Computed values

1. CdAg2SiSe4 [I-42m], uniaxially strained by +0.5% along [001]: DFT-PBEsol total energy per atom referenced to zero strain 0.057 meV atom⁻¹, uniaxial stress (+ tensile, − compressive) 0.147 GPa
2. tetragonal lead(II) titanate [P4mm], +1.5% (110) biaxial strain: MACE-MPA-0 (machine-learned potential) (remark: doubtful: it relaxed to a cell whose proportions differ from the given one's by over 8%) total energy per atom referenced to zero strain 3.311 meV atom⁻¹, average in-plane stress (tensile positive) 2.414 GPa
3. ordered Hg0.25Zn0.75Se0.5Te0.5 [R3m], uniaxially strained by +1% along [1-100]: DFT-r2SCAN total energy per atom referenced to zero strain 0.492 meV atom⁻¹, uniaxial stress (+ tensile, − compressive) 0.578 GPa
4. open-framework elemental silicon (Si24), -1% (010) biaxial strain: GFN1-xTB (tight binding) total energy per atom referenced to zero strain 2.045 meV atom⁻¹, average in-plane stress (tensile positive) -1.406 GPa
5. Sn2PbMgTe4 [P2/m], +3% (001) biaxial strain: SCAN total energy per atom referenced to zero strain 11.02 meV atom⁻¹, average in-plane stress (tensile positive) 1.841 GPa
6. SnPb5S4Se2 [P-3m1], (11-20) in-plane biaxial strain of +2.4%, no out-of-plane cell relaxation: r²SCAN+rVV10 total energy per atom referenced to zero strain 12.40 meV atom⁻¹, average in-plane stress (tensile positive) 2.925 GPa
7. Al2In4AsSb5 [P3m1], +2% (0001) biaxial strain: DFT-PBEsol total energy per atom referenced to zero strain 7.549 meV atom⁻¹, average in-plane stress (tensile positive) 1.842 GPa
8. Rb5AuI4 [I4/mmm], +1% biaxial strain in the (001) plane: PET-OMat-S (machine-learned potential) total energy per atom referenced to zero strain 0.716 meV atom⁻¹, average in-plane stress (tensile positive) 0.217 GPa
9. epsilon1-tricopper germanide, +3% (010) biaxial strain: DFT-HSE06 (remark: doubtful) total energy per atom referenced to zero strain 14.55 meV atom⁻¹
10. ZnCd5SeS3Te2 [Cm], -1% (010) biaxial strain: Stillinger-Weber (force field) total energy per atom referenced to zero strain 1.882 meV atom⁻¹, average in-plane stress (tensile positive) -1.120 GPa
11. BiLa3Sc4O12 [P1], +2% (001) biaxial strain: DFT-r2SCAN total energy per atom referenced to zero strain 7.532 meV atom⁻¹, average in-plane stress (tensile positive) 4.346 GPa
12. α′-InAg3, uniaxially strained by -0.5% along [111]: DFT-HSE06 (remark: doubtful: the k-mesh, or the interpolation on it, may be too coarse) total energy per atom referenced to zero strain 0.176 meV atom⁻¹, uniaxial stress (+ tensile, − compressive) -0.652 GPa
13. ordered Cu2Sn0.5Si0.5S3 [Cm], -2.4% (001) biaxial strain: DFT-r2SCAN total energy per atom referenced to zero strain 10.33 meV atom⁻¹, average in-plane stress (tensile positive) -3.752 GPa
14. NiScLiSi [F-43m], (001) in-plane biaxial strain of +2.4%, no out-of-plane cell relaxation: DFT-r2SCAN total energy per atom referenced to zero strain 12.31 meV atom⁻¹, average in-plane stress (tensile positive) 5.922 GPa
15. ordered SnS1.5Se0.5 [P-1], -0.8% (100) biaxial strain: r²SCAN+D3(BJ) total energy per atom referenced to zero strain 1.478 meV atom⁻¹, average in-plane stress (tensile positive) -1.247 GPa
16. ordered Sc0.75Ga0.25N [Cmmm], -1% (010) biaxial strain: SOGGA total energy per atom referenced to zero strain 2.976 meV atom⁻¹, average in-plane stress (tensile positive) -4.396 GPa
17. InAl2P3 [P3m1], +0.5% biaxial strain in the (0001) plane: DFT-PBEsol total energy per atom referenced to zero strain 0.535 meV atom⁻¹, average in-plane stress (tensile positive) 0.826 GPa
18. ditantalum pentoxide [Pmmn], -1.6% (100) biaxial strain: PET-OMAD-S (machine-learned potential) (remark: doubtful) total energy per atom referenced to zero strain 10.77 meV atom⁻¹, average in-plane stress (tensile positive) -7.941 GPa
19. GaAlCdSe3Te [P1], (100) in-plane biaxial strain of +3%, no out-of-plane cell relaxation: r²SCAN+SOC total energy per atom referenced to zero strain 13.19 meV atom⁻¹, average in-plane stress (tensile positive) 2.364 GPa
20. ZnMg2O3 [P4/nmm], uniaxially strained by +3% along [100]: vdW-DF2 total energy per atom referenced to zero strain 6.049 meV atom⁻¹, uniaxial stress (+ tensile, − compressive) 6.334 GPa
21. ordered Na0.5Li0.5TaS2 [P-3m1], -0.5% (0001) biaxial strain: LDA+SOC total energy per atom referenced to zero strain 0.588 meV atom⁻¹, average in-plane stress (tensile positive) -1.202 GPa
22. Sn2Ni3Cu3 [Fmmm], +1.5% (100) biaxial strain: PET-OMat-S (machine-learned potential) total energy per atom referenced to zero strain 1.859 meV atom⁻¹, average in-plane stress (tensile positive) 1.453 GPa
23. BaCu2GeS4 [P3121], +1.6% biaxial strain in the (0001) plane, other dimensions held: MACE-MPA-0 (machine-learned potential) total energy per atom referenced to zero strain 4.174 meV atom⁻¹, average in-plane stress (tensile positive) 1.802 GPa
24. ordered Mg0.2Zn0.8O [I4/mmm], -0.75% (100) biaxial strain: DFT-PBEsol total energy per atom referenced to zero strain 1.200 meV atom⁻¹, average in-plane stress (tensile positive) -2.427 GPa